Computed values

α-cristobalite SiO2(101) with 4.9 single silanols per nm², reaction O-Mo(NMe2)3* + H2O → O-Mo(NMe2)2(OH)* + HNMe2 (co-reactant's ligand exchange; following O-H* + Mo(NMe2)4 → O-Mo(NMe2)3* + HNMe2; the grafted Mo is bonded to one O of the surface), 1.63 nm² cell / ωB97M-V//r2SCAN+rVV10 with a CCSD(T) cluster correction (remark: not checked against measurements) / E_ads of the unreacted molecule (negative = bound): -0.58 eV / reaction energy from separated reactants to separated products: 0.27 eV
2×1-reconstructed Si(001), otherwise Cl-terminated, reaction SiH2Cl2(g) → SiHCl2* + H* (dissociative adsorption) at the two atoms of one dimer (bare Si and bare Si), 2.36 nm² slab cell / HSE06-D3(BJ)//r2SCAN+rVV10 with a ωB97M-V cluster correction (remark: not checked against measurements) / E_ads of the unreacted molecule (negative = bound): -0.80 eV / E(product) − E(separated reactants): -2.36 eV
2×1-reconstructed Si0.5Ge0.5(100) surface, one Cl per dimer atom, etch step (*Ge)GeCl3 + Cl(g) → *Ge• + GeCl4(g) (Cl• breaking the last Ge-Ge back bond; once the site has reacted with 2 Cl2), initial coordination shell of one Ge at the site: 3 Cl at 2.17, 2.17 and 2.18 Å, 1 Ge at 2.57 Å, supercell area 1.22 nm² / rev-vdW-DF2//r2SCAN+rVV10 (remark: not checked against measurements; includes the strain of a crowded layer; one random arrangement of the alloy; without the halogen atom's spin-orbit coupling) / adsorption energy E_ads prior to reaction, with negative values for exothermic adsorption: -0.47 eV / reaction energy from the separated reactants to the separated products: -3.19 eV / reaction energy to the adsorbed products, referenced to the separated reactants, excluding desorption: -3.51 eV
β-Si3N4 (0001) surface with NH2 and NH densities of 6.0 and 6.0 nm⁻², respectively, reaction N-SiH(NMe2)2* + NH3 → N-SiH(NH2)(NMe2)* + HNMe2 (co-reactant's ligand exchange; following N-H* + SiH(NMe2)3 → N-SiH(NMe2)2* + HNMe2; the grafted Si is bonded to one NH of the surface), 1.50 nm² slab cell / ωB97M-V//r2SCAN+rVV10 with a CCSD(T) cluster correction (remark: not checked against measurements) / E_ads of the unreacted molecule (negative = bound): -0.38 eV / reaction energy from separated reactants to separated products: 0.19 eV / reaction energy to the adsorbed product state, referenced to the separated reactants, before desorption: -0.17 eV / ΔE_des of the gaseous product: 0.36 eV